With DFT (PBEsol), we obtain for CO8Sc9 (space group I4/mmm, no. 139) a crystal density of 4.60 g/cm3, an E_compound − E_competing phases of 10 meV/atom and a Fermi-level density of states of 0.32 per eV per atom. Calculations on BeC6Si6(11-20) (space group P-3m1, no. 164) with r2SCAN meta-GGA yield an E_surf of 2.89 J/m2. Calculations on Cu2CdGeSe3S (space group Cm) with r2SCAN meta-GGA yield a κL along a at 300 K (BTE, r2SCAN) of 4.37 W/(m·K), a b-axis lattice thermal conductivity at 300 K from the Boltzmann transport equation with r2SCAN of 3.92 W/(m·K), a κL,c(300 K) from DFT (r2SCAN) + phonon BTE of 4.08 W/(m·K), a Λ50 at 300 K (phonon BTE, r2SCAN) of 165.8 nm, a directionally averaged lattice thermal conductivity κl at 300 K for a monoisotopic composition (Peierls–Boltzmann equation, r2SCAN) of 4.01 W/(m·K) and a four-phonon contribution to the total scattering rate of heat-carrying phonons at 300 K (BTE, r2SCAN) of 15.2 %. With r2SCAN meta-GGA, we obtain for the (001) surface of TiAl5 (space group P2/m) a work function φ of 4.34 eV. Calculations on LaO2TeY (space group I4mm, no. 107) with r2SCAN meta-GGA yield a shear modulus of elasticity of 33 GPa and a Young's modulus E of 87 GPa. Calculations on AsKMg (space group P4/nmm, no. 129) (temperature: 300) with HSE06 hybrid DFT yield a HSE06 κph(300 K) along the crystallographic c axis from the Peierls–Boltzmann equation of 1.80 W/(m·K). With HSE06 with spin-orbit coupling where it matters, at 300 K, we obtain for AlF6Tl (space group Fm-3m, no. 225) a HSE06 electron DOS mass of 0.55 m_e. With r2SCAN meta-GGA, we obtain for As2Mg (space group I4122, no. 98) (temperature: 300) a κL,c(300 K) from DFT (r2SCAN) + phonon BTE of 9.39 W/(m·K). With r2SCAN meta-GGA, we obtain for Fe3O8(01-15) (space group R-3m, no. 166) an E_surf of 0.59 J/m2. Calculations on LaBi2Te4I (space group P3m1) with optB86b-vdW yield an E_f of -0.64 eV atom⁻¹. With phonons at Γ and the response to a field (r²SCAN+rVV10), we obtain for CuHfTe3Tl (space group Pnma, no. 62) an AMSET input static dielectric constant ε0 of 34.5 and a polar phonon effective energy ħω_eff of 13 meV. Calculations on Al2H3N3 (space group Cmc21, no. 36) with r2SCAN meta-GGA yield a net spin moment of 0.00 μB per atom. Calculations on NbO4V (space group I41md, no. 109) with r²SCAN+U yield a largest site-resolved magnetic moment of 1.52 Bohr magnetons, a volume magnetization μ0M of 0.35 T and an E(lowest non-FM order) − E(FM) of 6 meV per magnetic atom. With r²SCAN+U, we obtain for Sr2CoTeO6 (space group P21/c) a bulk elastic modulus of 139 GPa. With r2SCAN meta-GGA, we obtain for AgCu7(001) (space group Pmmm, no. 47) a work function φ of 4.29 eV. With r2SCAN meta-GGA, we obtain for Ba4O4Sr (space group I4mm, no. 107) a reflectance contrast between polarisations at 555 nm of 5 points.